MACE-MPA-0 (machine-learned potential) run on CoIrLaO₆ [No. 149] finished: elastic stiffness coefficient c44 = 42.04 GPa, Poisson's ratio from the Hill-averaged bulk and shear moduli = 0.356, polycrystalline longitudinal sound velocity = 4.947 km/s, transverse wave speed cT in a polycrystalline solid = 2.342 km/s, ΘD (elastic) = 332.6 K
r2SCAN run on FeSrBa₂O₆ [No. 225] finished: elastic stiffness coefficient c44 = 26.82 GPa, maximum atom-resolved spin moment = 2.495 μ_B, Poisson's ratio from the Hill-averaged bulk and shear moduli = 0.332, polycrystalline longitudinal sound velocity = 5.454 km/s, transverse wave speed cT in a polycrystalline solid = 2.737 km/s, ΘD (elastic) = 370.9 K
GAM run on TaTl₂RbSe₄ [No. 121] finished: elastic stiffness coefficient c44 = 2.02 GPa
MACE-MPA-0 (machine-learned potential) run on GaPd₉Sc₂ [No. 123] finished: elastic stiffness coefficient c44 = 71.73 GPa, Poisson's ratio from the Hill-averaged bulk and shear moduli = 0.327, polycrystalline longitudinal sound velocity = 4.634 km/s, transverse wave speed cT in a polycrystalline solid = 2.349 km/s, ΘD (elastic) = 310.9 K
MACE-MPA-0 (machine-learned potential) run on MgPb₅Se₃Te₃ [No. 156] finished: elastic stiffness coefficient c44 = 29.21 GPa, Poisson's ratio from the Hill-averaged bulk and shear moduli = 0.294, polycrystalline longitudinal sound velocity = 3.025 km/s, transverse wave speed cT in a polycrystalline solid = 1.634 km/s, ΘD (elastic) = 172.4 K
MACE-MPA-0 (machine-learned potential) run on Al₆NiCo [No. 187] finished: elastic stiffness coefficient c44 = 47.18 GPa, Poisson's ratio from the Hill-averaged bulk and shear moduli = 0.373
MACE-MPA-0 (machine-learned potential) run on TaHfBa₂O₆ [No. 123] finished: elastic stiffness coefficient c44 = 68.98 GPa, Poisson's ratio from the Hill-averaged bulk and shear moduli = 0.282, polycrystalline longitudinal sound velocity = 5.550 km/s, transverse wave speed cT in a polycrystalline solid = 3.060 km/s, ΘD (elastic) = 416.1 K
PET-OMAD-S (machine-learned potential) run on CdInSb [No. 160] finished: elastic stiffness coefficient c44 = 12.93 GPa, Poisson's ratio from the Hill-averaged bulk and shear moduli = 0.411, polycrystalline longitudinal sound velocity = 2.731 km/s, transverse wave speed cT in a polycrystalline solid = 1.063 km/s, ΘD (elastic) = 119.5 K
PET-OMat-S (machine-learned potential) run on Ba2Zn7Al [P-4m2] finished: elastic stiffness coefficient c44 = 21.68 GPa, Poisson's ratio from the Hill-averaged bulk and shear moduli = 0.333, polycrystalline longitudinal sound velocity = 3.241 km/s, transverse wave speed cT in a polycrystalline solid = 1.623 km/s, ΘD (elastic) = 191.1 K
BLYP run on MgY [Pm-3m], on the lattice of MgLa finished: elastic stiffness coefficient c44 = 25.21 GPa, polycrystalline longitudinal sound velocity = 3.627 km/s, transverse wave speed cT in a polycrystalline solid = 2.154 km/s, ΘD (elastic) = 222.6 K [measured: unstrained MgY (Pm-3m): C44 = 39 GPa]
MACE-MPA-0 (machine-learned potential) run on TiAu2 [P6/mmm] finished: elastic stiffness coefficient c44 = 18.05 GPa, Poisson's ratio from the Hill-averaged bulk and shear moduli = 0.384, polycrystalline longitudinal sound velocity = 3.689 km/s, transverse wave speed cT in a polycrystalline solid = 1.604 km/s, ΘD (elastic) = 208.6 K
HSE06 run on Ti2Fe2Rh2InAl [P-4m2] finished: elastic stiffness coefficient c44 = 146.4 GPa, Poisson's ratio from the Hill-averaged bulk and shear moduli = 0.232, polycrystalline longitudinal sound velocity = 6.734 km/s, transverse wave speed cT in a polycrystalline solid = 3.977 km/s, ΘD (elastic) = 548.2 K
SevenNet-l3i5 (machine-learned potential) run on LiSbO3 [R-3c] finished: elastic stiffness coefficient c44 = 101.2 GPa, Poisson's ratio from the Hill-averaged bulk and shear moduli = 0.244, polycrystalline longitudinal sound velocity = 7.018 km/s, transverse wave speed cT in a polycrystalline solid = 4.086 km/s, ΘD (elastic) = 610.5 K
PET-OMat-S (machine-learned potential) run on HfZr4Ag [P4/mmm] finished: elastic stiffness coefficient c44 = 58.64 GPa, Poisson's ratio from the Hill-averaged bulk and shear moduli = 0.322, polycrystalline longitudinal sound velocity = 4.171 km/s, transverse wave speed cT in a polycrystalline solid = 2.136 km/s, ΘD (elastic) = 253.9 K
PET-OMat-S (machine-learned potential) run on Hf₂NbCr₃N₆ [No. 156] finished: elastic stiffness coefficient c44 = 131.8 GPa, Poisson's ratio from the Hill-averaged bulk and shear moduli = 0.265, polycrystalline longitudinal sound velocity = 6.253 km/s, transverse wave speed cT in a polycrystalline solid = 3.538 km/s, ΘD (elastic) = 540.9 K
rigid-ion Morse (force field) run on Ca2GeO4 [I4/mmm], at 16 GPa finished: elastic stiffness coefficient c44 = 67.12 GPa, Poisson's ratio from the Hill-averaged bulk and shear moduli = 0.327, polycrystalline longitudinal sound velocity = 8.816 km/s, transverse wave speed cT in a polycrystalline solid = 4.474 km/s, ΘD (elastic) = 674.7 K
PET-OMat-S (machine-learned potential) run on ScHf₂Mg₂ [No. 139] finished: elastic stiffness coefficient c44 = 52.90 GPa, Poisson's ratio from the Hill-averaged bulk and shear moduli = 0.284, polycrystalline longitudinal sound velocity = 4.037 km/s, transverse wave speed cT in a polycrystalline solid = 2.217 km/s, ΘD (elastic) = 261.0 K
PET-OMat-S (machine-learned potential) run on Zn₂Mg₂STe₃ [No. 160] finished: elastic stiffness coefficient c44 = 14.14 GPa, Poisson's ratio from the Hill-averaged bulk and shear moduli = 0.327, polycrystalline longitudinal sound velocity = 3.779 km/s, transverse wave speed cT in a polycrystalline solid = 1.915 km/s, ΘD (elastic) = 207.1 K
MACE-MPA-0 (machine-learned potential) run on Ru₄Si₃Ge [No. 146] finished: elastic stiffness coefficient c44 = 97.15 GPa, Poisson's ratio from the Hill-averaged bulk and shear moduli = 0.240, polycrystalline longitudinal sound velocity = 6.045 km/s, transverse wave speed cT in a polycrystalline solid = 3.534 km/s, ΘD (elastic) = 489.3 K
r2SCAN run on PdLaAs [No. 109] finished: elastic stiffness coefficient c44 = 29.78 GPa, Poisson's ratio from the Hill-averaged bulk and shear moduli = 0.341, polycrystalline longitudinal sound velocity = 4.360 km/s, transverse wave speed cT in a polycrystalline solid = 2.144 km/s, ΘD (elastic) = 252.9 K
SevenNet-l3i5 (machine-learned potential) run on Ni₂Co₂GeSi [No. 99] finished: elastic stiffness coefficient c44 = 55.31 GPa, Poisson's ratio from the Hill-averaged bulk and shear moduli = 0.390
MACE-MPA-0 (machine-learned potential) run on CdNaBr₃ [No. 148] finished: elastic stiffness coefficient c44 = 6.74 GPa, Poisson's ratio from the Hill-averaged bulk and shear moduli = 0.337, polycrystalline longitudinal sound velocity = 2.715 km/s, transverse wave speed cT in a polycrystalline solid = 1.347 km/s, ΘD (elastic) = 144.0 K
PET-OMAD-S (machine-learned potential) run on CuPdCa₂P₂ [No. 187] finished: elastic stiffness coefficient c44 = 35.73 GPa, Poisson's ratio from the Hill-averaged bulk and shear moduli = 0.280, polycrystalline longitudinal sound velocity = 5.446 km/s, transverse wave speed cT in a polycrystalline solid = 3.012 km/s, ΘD (elastic) = 376.2 K
MACE-MPA-0 (machine-learned potential) run on CdMgSe₂ [No. 115] finished: elastic stiffness coefficient c44 = 22.30 GPa, Poisson's ratio from the Hill-averaged bulk and shear moduli = 0.339, polycrystalline longitudinal sound velocity = 3.839 km/s, transverse wave speed cT in a polycrystalline solid = 1.893 km/s, ΘD (elastic) = 206.8 K
MACE-MPA-0 (machine-learned potential) run on Pb₂WMoHf₄ [No. 123] (remark: doubtful: it relaxed to a cell whose proportions differ from the given one's by over 8%) finished: elastic stiffness coefficient c44 = 51.09 GPa, Poisson's ratio from the Hill-averaged bulk and shear moduli = 0.338, polycrystalline longitudinal sound velocity = 3.390 km/s, transverse wave speed cT in a polycrystalline solid = 1.678 km/s, ΘD (elastic) = 204.1 K
PET-OMAD-S (machine-learned potential) run on VBaSbO₆ [No. 149] finished: elastic stiffness coefficient c44 = 32.41 GPa, Poisson's ratio from the Hill-averaged bulk and shear moduli = 0.322, polycrystalline longitudinal sound velocity = 5.236 km/s, transverse wave speed cT in a polycrystalline solid = 2.685 km/s, ΘD (elastic) = 364.9 K
PET-OMat-S (machine-learned potential) run on Al₂Ti₅W [No. 115] finished: elastic stiffness coefficient c44 = 28.52 GPa, Poisson's ratio from the Hill-averaged bulk and shear moduli = 0.346, polycrystalline longitudinal sound velocity = 5.491 km/s, transverse wave speed cT in a polycrystalline solid = 2.667 km/s, ΘD (elastic) = 351.4 K
PET-OMat-S (machine-learned potential) run on Ti3WCoAl5 [P4mm] finished: elastic stiffness coefficient c44 = 108.9 GPa, Poisson's ratio from the Hill-averaged bulk and shear moduli = 0.289, polycrystalline longitudinal sound velocity = 6.206 km/s, transverse wave speed cT in a polycrystalline solid = 3.382 km/s, ΘD (elastic) = 454.1 K
HSE06 run on InZnAgPd [No. 216] finished: elastic stiffness coefficient c44 = 48.43 GPa, Poisson's ratio from the Hill-averaged bulk and shear moduli = 0.399
MACE-MPA-0 (machine-learned potential) run on Al₃Co₂Mn [No. 123] finished: elastic stiffness coefficient c44 = 133.1 GPa, Poisson's ratio from the Hill-averaged bulk and shear moduli = 0.238, polycrystalline longitudinal sound velocity = 6.729 km/s, transverse wave speed cT in a polycrystalline solid = 3.946 km/s, ΘD (elastic) = 567.2 K
EAM (force field) run on AlCu₂Pd [No. 123] (remark: doubtful: it relaxed to a cell whose proportions differ from the given one's by over 8%) finished: elastic stiffness coefficient c44 = 54.63 GPa, Poisson's ratio from the Hill-averaged bulk and shear moduli = 0.375
PET-OMat-S (machine-learned potential) run on MoTiSiC3 [P3m1] (remark: doubtful: the cell is unstable against strain in DFT) finished: elastic stiffness coefficient c44 = 29.58 GPa, Poisson's ratio from the Hill-averaged bulk and shear moduli = 0.360